DFT results

Q: What does r²SCAN give for Al_Ge in Ni7GeSb2P2 (space group #139) (1 of 4 replaced)?
A: The near-Fermi-level density of states (DOS, window half-width ≈ 0.4 eV) is 0.395 states/eV per atom.

Task: estimate the optB88-vdW result for the La-Au-In compound La2AuIn8 (space group #123).
Answer: near-Fermi-level density of states (DOS, window half-width ≈ 0.4 eV) 0.440 states/eV per atom

Q: What does PBEsol+D3 give for Sn_Ga in GaAl3As2Sb2 (space group #115) (1 of 4 replaced)?
A: The computed maximum gap around the Fermi energy is 0.605 eV and the computed HOMO-LUMO energy gap ΔE_HL is 0.000 eV.

Q: What does vdW-DF3-opt1 give for the (100) surface of Pt-Ag compound PtAg3 (space group #139) (film thickness 6.1 Å) (remark: doubtful: it includes the strain energy of another functional's geometry)?
A: The surface formation energy is 1.4 J m⁻².

Task: estimate the N12 result for the (100) surface of beryllium mercury zinc telluride (BeHgZn3Te5) (space group #44) (film thickness 6.4 Å).
Answer: computed band gap E_g 1.3 eV

Q: What does r²SCAN+rVV10 give for H_O (site 4 of 6) in P2WO8 (space group #2) (1 of 32 replaced)?
A: The net spin magnetization integrated over the cell is 1 μ_B.

Task: estimate the HSE result for palladium nickel germanide (Pd2NiGe4) (space group #12).
Answer: near-Fermi-level density of states (DOS, window half-width ≈ 0.4 eV) 0.314 states/eV per atom

Q: What does HISS give for the (100) surface of lanthanum vanadium oxide (LaVO4) (space group #125) (film thickness 5.7 Å) (remark: doubtful: it includes the strain energy of another functional's geometry)?
A: The surface formation energy is 0.4 J m⁻².